Ge2Si2TiW in F222 by DFT-PBEsol => D(E) averaged from about 0.4 eV below to about 0.4 eV above EF 0.400 states/eV per atom
Hg5Se2Te3 in R3m by PET-MAD-S 1.6 (machine-learned potential) => lowest q = 0 optical phonon frequency ν_opt (minus sign if imaginary) 10.35 cm-1